DFT results

revPBE run on LiVH4 (space group I4_1md) (remark: not the ground state) finished: mean density of states in a window of roughly ±0.4 eV centred on EF = 0.338 states/eV per atom, spin polarization near the Fermi level = 96.76 %, largest local spin magnetic moment μ_spin = 1.719 Bohr magnetons
DFT-PBEsol run on MoVN2 (space group P4/mmm), at 20 GPa (remark: doubtful) finished: mean density of states in a window of roughly ±0.2 eV centred on EF = 0.686 states/eV per atom
PET-OMAD-S+D3(BJ) (machine-learned potential) run on HgZnSeTe (space group R3m), -1.2% biaxial strain in the (0001) plane finished: energy relative to the unstrained structure = 2.220 meV per atom, average in-plane stress (tensile positive) = -1.110 GPa
DFT-PBEsol run on 24R-carborundum (space group R3m) finished: formation energy = -0.3 eV atom⁻¹ [measured: SiC (phase not stated): formation enthalpy = -65.3 kJ/mol, or -0.338 eV/atom (298 K, marked uncertain)]
SCAN run on Sc2In (space group P63/mmc) finished: mean density of states in a window of roughly ±0.2 eV centred on EF = 1.246 states/eV per atom
DFT-PBEsol run on Cd2Hg2S3Se (space group P3m1) finished: formation energy = -0.4 eV atom⁻¹
DFT-PBE run on TlInBi2F8 (space group Cm), -0.5% uniaxial strain along [100] finished: lattice parameter a = 8.018 Å, b-axis lattice constant = 8.111 Å, c = 8.233 Å, calculated density = 5.516 g/cm^3, average nearest-neighbor distance = 2.297 Å, shortest F–X distance (X in the first shell) = 2.163 Å
r²SCAN+D3(BJ) run on VReSTe3 (space group P3m1), at 1 GPa finished: lattice parameter a = 3.454 Å, c = 12.84 Å, calculated density = 8.159 g/cm^3, average nearest-neighbor distance = 2.575 Å, shortest V–X distance (X in the first shell) = 2.363 Å, maximum first-shell bond length around vanadium = 2.363 Å
MACE-MPA-0 (machine-learned potential) run on Ni3Ag3Sn2 (space group Pmm2), +0.8% uniaxial strain along [001] finished: V/N = 16 Å^3/atom
PET-OMat-S (machine-learned potential) run on Nb3CN2 (space group Amm2) finished: V/N = 12 Å^3/atom
MS2 run on tetragonal perovskite lead(II) titanate, +3.6% biaxial strain in the (100) plane, other dimensions held (remark: doubtful: it includes the strain energy of another functional's geometry) finished: energy relative to the unstrained structure = 14.86 meV per atom
GFN1-xTB (tight binding) run on WMo3S8 (space group Imm2), -1.2% biaxial strain in the (010) plane (remark: doubtful: it relaxed to a cell whose proportions differ from the given one's by over 8%) finished: mh* (harmonic average over directions) = 1.032 m_e, energy relative to the unstrained structure = 3.231 meV per atom, average in-plane stress (tensile positive) = -2.501 GPa
DFT-r2SCAN run on ZnHgSe2 (space group P4/mmm), at 1.5 GPa finished: mean density of states in a window of roughly ±0.2 eV centred on EF = 0.291 states/eV per atom, average electron speed at the Fermi level = 7.009 10⁵ m/s
DFT-PBEsol run on CoInO3 (space group R32), at 4 GPa finished: lattice parameter a = 5.175 Å, c = 13.27 Å, calculated density = 7.178 g/cm^3, average nearest-neighbor distance = 1.950 Å, mean bond length between the Co site and its 6 nearest neighbours = 1.924 Å
DFT-PBE run on V2MnCoSb2 (space group R3m) finished: shear modulus (VRH average) = 58.89 GPa, modulus of elasticity (Hill average) = 156.8 GPa, elastic stiffness c11 = 226.9 GPa, elastic stiffness c12 = 114.7 GPa, elastic stiffness c13 = 119.8 GPa
DFT-r2SCAN run on HfNbTi2O8 (space group Cmm2), at 2.5 GPa (remark: doubtful) finished: mean density of states in a window of roughly ±0.4 eV centred on EF = 0.292 states/eV per atom, spin polarization near the Fermi level = 70.65 %
PET-OMAD-S (machine-learned potential) run on lithium fluoride (space group Fm-3m), +1% biaxial strain in the (001) plane finished: energy relative to the unstrained structure = 0.710 meV per atom, average in-plane stress (tensile positive) = 1.353 GPa
rev-vdW-DF2 run on Sn5MgSe6 (space group P4mm) finished: V/N = 27 Å^3/atom
DFT-PBE run on alpha-GeTe (space group R3m) finished: elastic stiffness c33 = 33.67 GPa, elastic stiffness c44 = 23.79 GPa
DFT-PBEsol run on β-beryllium monoxide, -1% biaxial strain in the (001) plane finished: energy relative to the unstrained structure = 1.995 meV per atom, average in-plane stress (tensile positive) = -4.106 GPa
DFT-r2SCAN run on Cu2InGaO4 (space group P-3m1) (remark: without LO-TO splitting) finished: highest-frequency Γ mode without LO–TO splitting = 740 cm-1
PET-OMat-S (machine-learned potential) run on Co3Ni4Cu (space group P4mm), -2% uniaxial strain along [100] finished: energy relative to the unstrained structure = 3.624 meV per atom, uniaxial stress (+ tensile, − compressive) = -5.511 GPa
DFT-HSE06 run on TiSnSe4 (space group P3m1), P3m1 order with 50% unlike pairs finished: calculated band gap Eg = 0.0 eV
PET-OMat-S (machine-learned potential) run on La3AlB (space group Pm-3m) finished: incompressibility = 45 GPa
SCAN run on WTa3N4 (space group P-3m1) (remark: doubtful: it includes the strain energy of another functional's geometry) finished: formation energy = -0.9 eV atom⁻¹
SCAN run on Sn2BiNbO6 (space group P4/mmm) (remark: doubtful: it includes the strain energy of another functional's geometry) finished: formation energy = -1.4 eV atom⁻¹
Stillinger-Weber (force field) run on sphalerite-type cadmium(II) telluride, +1.6% uniaxial strain along [001] finished: energy relative to the unstrained structure = 0.885 meV per atom, uniaxial stress (+ tensile, − compressive) = 0.519 GPa
AM05 run on CsYCdN2 (space group P-4m2) finished: mh* (harmonic average over directions) = 1.689 m_e
DFT-PBE run on Y4Co9Si5 (space group R-3m) finished: largest local spin magnetic moment μ_spin = 0.000 Bohr magnetons
PBE0@PBE run on vacancy-ordered double perovskite Rb2SnBr6 (space group Fm-3m), +1.5% biaxial strain in the (110) plane finished: calculated band gap Eg = 3.0 eV
DFT-PBE run on Rb2NiAs2 (space group Cmcm) finished: lattice parameter a = 6.941 Å, b-axis lattice constant = 14.43 Å, c = 5.973 Å
DFT-PBE run on Ni2InSb (space group P21), at 4 GPa finished: lattice parameter a = 4.944 Å, b-axis lattice constant = 5.114 Å, c = 5.146 Å, calculated density = 9.075 g/cm^3, average nearest-neighbor distance = 2.587 Å